Simulation summary

According to MACE-MPA-0 (machine-learned potential), GeSi4C4Sn (Imm2) (-2% biaxial strain in the (001) plane) has an energy relative to the unstrained cell of 7.542 meV/atom and a mean in-plane stress, positive in tension of -4.774 GPa. According to PET-OMAD-S (machine-learned potential), ordered Hg₀.₅Zn₀.₅SnO₃ (R3) ((0001) plane strained biaxially by +2.4%, remaining dimensions unchanged) has an energy relative to the unstrained cell of 16.53 meV/atom and a mean in-plane stress, positive in tension of 8.406 GPa. At the PET-OMAD-S (machine-learned potential) level, NbO2 (C2/m) (+2.25% biaxial strain in the (001) plane) shows an energy relative to the unstrained cell of 23.52 meV/atom and a mean in-plane stress, positive in tension of 8.728 GPa. According to rigid-ion Morse (force field), ordered Mg₀.₈₇₅Zn₀.₁₂₅O (P2/m) (under +1.2% shear between [100] and [010]) has an energy relative to the unstrained cell of 0.439 meV/atom and a shear stress of 1.237 GPa. According to PBE, beta-lead dioxide (P4₂/mnm) (uniaxial strain ∥ [001]: -3%, transverse dimensions constant) has an energy relative to the unstrained cell of 11.36 meV/atom and a uniaxial stress, positive in tension of -8.082 GPa. According to PBE, W₂MoSi₆ (C222) ((001)-plane biaxial strain: -1%) has an energy relative to the unstrained cell of 3.626 meV/atom and a mean in-plane stress, positive in tension of -4.275 GPa. At the PET-MAD-S 1.6 (machine-learned potential) level, PbFCl-type CaFCl ((100)-plane biaxial strain: +2.4%) shows an energy relative to the unstrained cell of 5.311 meV/atom and a mean in-plane stress, positive in tension of 2.017 GPa. According to PET-OMat-S (machine-learned potential), TaNbO5 (P21/m) (-3.6% uniaxial strain along [010], other dimensions held) has an energy relative to the unstrained cell of 19.61 meV/atom and a uniaxial stress, positive in tension of -12.41 GPa.